Simulation summary

With RPBE//r2SCAN+rVV10, we obtain for the etch step F(g) → F (on the site's own Si), with the surface's Si-Si (the named bond) parted (the first reaction of F• near the Si-Si back bond of (*Si)2SiCl2; once the site has reacted with 1 Cl2) on silicon (100)-(2×1) with a single chlorine on each dimer atom (surface unit cell of 1.18 nm²) (remark: not checked against measurements; includes the strain of a crowded layer) a pre-reaction adsorption energy, negative for a bound state of -0.62 eV. With rev-vdW-DF2//r2SCAN+rVV10, we obtain for the reaction C2H4(g) → C2H4* (addition to dangling bonds; one C atom bonds to each site) at two top atoms that face each other across a trough (bare C and bare C) on otherwise hydrogen-terminated diamond(110) (surface cell area 1.07 nm²) (remark: not checked against measurements) an adsorption energy prior to reaction, negative for binding of -0.14 eV and an E_rxn (product vs. separated reactants) of -3.62 eV. With rev-vdW-DF2//r2SCAN+rVV10, we obtain for the etch step (*Ge)(*GeH)2GeBr + H2O(g) → (*Ge)(*GeH)GeBr(OH) + *GeH2 (H2O breaking the Ge-Ge chain bond) on Ge(110), with one H on each top Ge atom (1.36 nm² cell) (remark: not checked against measurements) a pre-reaction adsorption energy (negative = favorable) of -0.22 eV and an energy of reaction (infinitely separated reactants to product) of 1.30 eV. Calculations on the etch step *Ga + *AsH2 + HF(g) → *Ga-F + AsH3(g) (HF turning AsH2 into AsH3; once the site has reacted with 2 HF) on unpassivated GaAs(110) surface (1.35 nm² supercell) with HSE06-D3(BJ)//r2SCAN+rVV10 (remark: not checked against measurements) yield a pre-reaction adsorption energy (negative = favorable) of -0.38 eV, an energy of reaction for infinitely separated reactants and products of 0.56 eV, a net energy change from separated reactants to separated products at the best site located of 0.11 eV and an E(adsorbed products) − E(separated reactants) of -0.68 eV. With RPBE//r2SCAN+rVV10, we obtain for the reaction O-H* + ZnEt2 → O-ZnEt* + C2H6 (first ligand exchange) on Si0.5Ge0.5(100) with OH on the Si end and H on the Ge end of every dimer, alternating sides along the dimer row (surface cell area 1.22 nm²) (remark: not checked against measurements; one random arrangement of the alloy) an adsorption energy prior to reaction, negative for binding of 0.33 eV, an E_rxn (separated products vs. separated reactants) of -0.98 eV, a reaction energy to the adsorbed product state, referenced to the separated reactants, before desorption of -0.82 eV and a desorption energy E_des (gaseous product) of -0.16 eV. With HSE06-D3(BJ)//r2SCAN+rVV10 with a ωB97M-V cluster correction, we obtain for the etch step (*N)2(*NH)SiF + HF(g) → (*N)2SiF2···*NH2 (HF adding across the Si-N back bond (to *NH); biaxially strained by -2%) on (0001) surface of β-Si3N4 terminated by NH2 (6.0 nm⁻²) and NH (6.0 nm⁻²) (1.44 nm² supercell) (remark: not checked against measurements) a pre-reaction adsorption energy (negative = favorable) of -0.73 eV. Calculations on the ligand transfer F* + B(NMe2)3 → NMe2* + BF(NMe2)2, which hands NMe2 to a top Li atom (originally bonded to 5 F) on LiF(100) slab (surface unit cell of 1.18 nm²) with HSE06-D3(BJ)//r2SCAN+rVV10 (remark: not checked against measurements) yield a pre-reaction adsorption energy, negative for a bound state of -0.84 eV and an energy of the separated products relative to the separated reactants, in the most stable surface configuration found of 2.12 eV. Calculations on the reaction O-H* + Ni(EtCp)2 → O-Ni(EtCp)* + EtCpH (first ligand exchange) on OH-terminated α-cristobalite SiO2(101), 4.9 single SiOH/nm² (surface cell area 1.63 nm²) with RPBE//r2SCAN+rVV10 (remark: not checked against measurements) yield an adsorption energy prior to reaction, negative for binding of 0.35 eV, an E_rxn (separated products vs. separated reactants) of 0.36 eV, a reaction energy for the lowest-energy site found, between separated reactants and separated products of 0.70 eV, a reaction energy to the adsorbed product state, referenced to the separated reactants, before desorption of 1.26 eV and a desorption energy E_des (gaseous product) of -0.90 eV. Calculations on the reaction GaEt3 → GaEt2* + Et* (dissociative adsorption) on bare α-Al2O3(0001) (1.37 nm² surface cell) with HSE06-D3(BJ)//r2SCAN+rVV10 (remark: not checked against measurements) yield an adsorption energy prior to reaction (negative values indicate binding) of -2.25 eV, an energy change on forming the product from the separated reactants of -2.56 eV and a ΔE from isolated reactants to the product in its lowest-energy configuration found of -2.81 eV. Calculations on the ligand transfer O* + COF2 → O-COF* + F*, which hands F to a top Mg atom (originally bonded to 5 O) on bare MgO(100) (1.41 nm² cell) with rev-vdW-DF2//r2SCAN+rVV10 (remark: not checked against measurements) yield a pre-reaction adsorption energy, negative for a bound state of -1.23 eV and a product energy with respect to the separated reactants of -0.67 eV. With rev-vdW-DF2//r2SCAN+rVV10, we obtain for the ligand transfer O* + COF2 → O-COF* + F*, which hands F to a top Zr atom (originally bonded to 6 O) on uncovered monoclinic ZrO2 (-111) (surface unit cell of 1.33 nm²) (remark: not checked against measurements) a pre-reaction adsorption energy, negative for a bound state of -1.49 eV and an energy change of reaction from isolated reactants to product, best site found of -2.71 eV. With RPBE//r2SCAN+rVV10, we obtain for the reaction H(g) + SiH3* → SiH2* + H2(g) (abstraction by a radical) at a surface Si atom on 4H-SiC(0001) with all other sites capped by H (H on an adjacent Si, 0.98 nm² surface cell) (remark: not checked against measurements) an adsorption energy prior to reaction, negative for binding of 0.00 eV, an E_rxn (separated products vs. separated reactants) of -0.96 eV, a reaction energy to the adsorbed product state, referenced to the separated reactants, before desorption of -0.95 eV and a desorption energy E_des (gaseous product) of -0.01 eV. Calculations on the reaction GeH4(g) + H* → GeH3* + H2(g) (exchange with a surface group; the molecule's Ge atom gives one of its own H atoms to the leaving group, and takes the surface's) at a surface Sn atom next to Ge on H-covered Ge(001)-2×1 (2.56 nm² cell) with ωB97M-V//r2SCAN+rVV10 (remark: not checked against measurements) yield an adsorption energy prior to reaction, negative for binding of -0.28 eV and a reaction energy for the lowest-energy site found, between separated reactants and separated products of -0.48 eV. With rev-vdW-DF2//r2SCAN+rVV10, we obtain for the ligand transfer Cl* + Zn(C2H5)2 → C2H5* + ZnCl(C2H5), which hands C2H5 to a top La atom (originally bonded to 8 Cl) on LaCl3(10-10) slab (surface unit cell of 1.96 nm²) (remark: not checked against measurements) a pre-reaction adsorption energy, negative for a bound state of -0.73 eV, a reaction energy at infinite separation of both reactants and products of 1.00 eV, a reaction energy to the adsorbed products, referenced to the separated reactants, excluding desorption of 0.16 eV and a desorption energy of the product molecule of 0.83 eV. Calculations on the etch step COF2(g) → COF (on 1 P) + F (on 1 Ga) (COF2 breaking its C-F bond) on bare GaP(110) (1.25 nm² cell) with RPBE//r2SCAN+rVV10 (remark: not checked against measurements; the adsorbed state is a chemically bound adduct; the path starts from an adduct) yield a pre-reaction adsorption energy, negative for a bound state of 0.09 eV. With HSE06-D3(BJ)//r2SCAN+rVV10, we obtain for the ligand transfer F* + Al(CH3)3 → CH3* + AlF(CH3)2, which hands CH3 to a top In atom (originally bonded to 3 O and 3 F; already with 2 CH3 in place of as many F; already 2.7 Å from its original site) on fluorinated (111) surface of cubic bixbyite In2O3, 3.4 F atoms/nm² (surface unit cell of 1.78 nm²) (remark: not checked against measurements; the reagent may bind far more strongly at the surface's O) a pre-reaction adsorption energy, negative for a bound state of -2.01 eV. Calculations on the etch step *NH + HI(g) → I (on 1 Al) + *NH-H (HI splitting its H-I bond) on AlN(10-10) surface passivated with one fluorine atom on every top-layer aluminum and one hydrogen atom on every top-layer nitrogen (0.93 nm² supercell) with r2SCAN+rVV10 (remark: not checked against measurements) yield a pre-reaction adsorption energy (negative = favorable) of -0.42 eV and an energy of reaction (infinitely separated reactants to product) of 1.85 eV. With ωB97M-V//r2SCAN+rVV10, we obtain for the reaction O-H* + Sn(iPr)(NMe2)3 → O-Sn(iPr)(NMe2)2* + HNMe2 (first ligand exchange) on hydroxylated β-Ga2O3(010) with a terminal-OH coverage of 5.8 per nm² and a bridging-OH coverage of 5.8 per nm² (surface cell area 1.37 nm²) (remark: not checked against measurements) an adsorption energy prior to reaction, negative for binding of -1.38 eV, an E_rxn (separated products vs. separated reactants) of -1.30 eV, a reaction energy for the lowest-energy site found, between separated reactants and separated products of -1.55 eV, a reaction energy to the adsorbed product state, referenced to the separated reactants, before desorption of -1.68 eV and a desorption energy E_des (gaseous product) of 0.38 eV. With RPBE//r2SCAN+rVV10, we obtain for the reaction Ga(C2H5)3(g) → Ga(C2H5)2* + C2H5* (dissociative adsorption; Ga(C2H5)2 goes to the As atom and C2H5 to the In atom) at a threefold atom at the trench's edge and the dimer atom that it bears (bare In and bare As) on clean InAs(001) beta2(2x4) (surface cell area 2.96 nm²) (remark: not checked against measurements) an adsorption energy prior to reaction, negative for binding of 0.39 eV and an E_rxn (product vs. separated reactants) of -0.11 eV. With ωB97M-V//r2SCAN+rVV10, we obtain for the ligand transfer Cl* + Ga(CH3)3 → CH3* + GaCl(CH3)2, which hands CH3 to a top Hf atom (originally bonded to 4 O and 3 Cl) on Cl-terminated m-HfO2(-111) (9.2 Cl nm⁻²) (surface unit cell of 1.31 nm²) (remark: not checked against measurements; includes the strain of a crowded layer) a pre-reaction adsorption energy, negative for a bound state of -0.54 eV. With HSE06-D3(BJ)//r2SCAN+rVV10, we obtain for the etch step PF3(g) → F (on 2 Mo) + PF2 (near the surface, with no covalent bond to it) (PF3 breaking its P-F bond) on single-layer MoS2 with 1 of every 16 top-layer S atoms removed (1.40 nm² supercell) (remark: not checked against measurements) a pre-reaction adsorption energy (negative = favorable) of -0.33 eV and an energy of reaction (infinitely separated reactants to product) of 0.91 eV. Calculations on the etch step *InCl + Cl2(g) → *InCl-Cl + Cl (on 1 P), where Cl is shared with In (Cl2 splitting its Cl-Cl bond; once the site has reacted with 1 Cl2) on bare (110) facet of InP (surface unit cell of 1.47 nm²) with ωB97M-V//r2SCAN+rVV10 (remark: not checked against measurements) yield a pre-reaction adsorption energy, negative for a bound state of -0.36 eV and a product energy with respect to the separated reactants of -2.41 eV. With rev-vdW-DF2//r2SCAN+rVV10, we obtain for the ligand transfer F* + BCl3 → Cl* + BFCl2, which hands Cl to a top Ga atom (originally bonded to 5 F; already with 1 Cl in place of as many F) on 5-coordinated surface site of GaF3 (01-12) (surface unit cell of 2.01 nm²) (remark: not checked against measurements) a pre-reaction adsorption energy, negative for a bound state of -0.90 eV. With rev-vdW-DF2//r2SCAN+rVV10, we obtain for the ligand transfer F* + TiCl4 → Cl* + TiFCl3, which hands Cl to a top Zr atom (originally bonded to 6 F) on amorphous ZrF4 (surface unit cell of 1.39 nm²) (remark: not checked against measurements; one site of one small amorphous model) a pre-reaction adsorption energy, negative for a bound state of -0.32 eV, a reaction energy at infinite separation of both reactants and products of 0.07 eV, a reaction energy to the adsorbed products, referenced to the separated reactants, excluding desorption of -0.30 eV and a desorption energy of the product molecule of 0.37 eV. With ωB97M-V//r2SCAN+rVV10, we obtain for the etch step SF4(g) → F (on 1 Zn) + SF3 (on 1 S and 1 Zn) (SF4 breaking its S-F bond) on bare zinc-blende ZnS(110) (1.22 nm² cell) (remark: not checked against measurements) a pre-reaction adsorption energy, negative for a bound state of -0.60 eV and a product energy with respect to the separated reactants of 0.02 eV.